Calculated properties

Crystal  Case  Theory  Remark  Core-level Sb 3d binding-energy shift (relative to Sb on Si's site at charge +1) [eV]
diamond cubic silicon  Al_Si–Sb_Si pair, charge 0, atom: Sb with 3 Si at 2.54 to 2.55 Å and 1 Al at 2.61 Å, part of the defect  PBEsol ΔSCF on r2SCAN geometries  such values missed their lab check, which had only other elements; one k-point can split like atoms by about 0.3 eV  -0.61